[r²SCAN] Y4PdGa3 in Pmm2: PDOS(EF) of yttrium 4d orbitals per eV per atom of Y = 0.90, PDOS(EF) of palladium 4d orbitals per eV per atom of Pd = 0.18, PDOS(EF) of gallium 4s orbitals per eV per atom of Ga = 0.014, PDOS(EF) of gallium 4p orbitals per eV per atom of Ga = 0.53
[r²SCAN] Ir2Pt3 in No. 166: Fermi-level density of states g(EF) in the presence of SOC = 1.24 per eV per atom, cohesive energy including spin-orbit coupling = 5.63 eV/atom
[r2SCAN+rVV10] C7H16N2O in P21212: E_f = -0.28 eV/atom
[r2SCAN+rVV10 shifted to the HSE06 gap] SrZnBr4 in I41/a: E_onset (direct absorption, α = 1/μm) = 4.74 eV, theoretical onset–gap separation (E_onset − E_gap) = 0.04 eV, E_onset (direct absorption, α = 10/μm) = 5.28 eV, direct absorption coefficient at 589 nm = 0.00 per μm, ideal solar cell efficiency η (thickness L = 0.5 μm, direct absorption) = 0.0 %